Simulation summary

crystal  space group  case  method  remark  result
Zr2Ni3CuGa2  P3m1  (11-20) surface, 8.2 Å film  HSE06 hybrid DFT  -  density of states within about 0.2 eV of the Fermi energy 0.472 states/eV per atom
WMo2CrN4  P-6m2  -  PET-OMat-S (machine-learned potential)  -  volume 9.7 Å³/atom
CsNa2TaSeS3  Cm  -  MACE-MPA-0 (machine-learned potential)  -  transverse wave speed cT in a polycrystalline solid 1.569 km s⁻¹; ΘD (elastic) 164.8 K
Ge7S2Se4Te  R3m  Cl substituting for Te, 1 in 4  DFT (PBEsol)  doubtful: it relaxed to a cell whose proportions differ from the given one's by over 8%  energy of substitution -0.15 eV